Simulation summary

Crystal	Symmetry	Method	Mixing energy relative to SiO2 and TiO2 in the P3221 structure [meV per atom]
TiSi2O6	C2	WC	4.778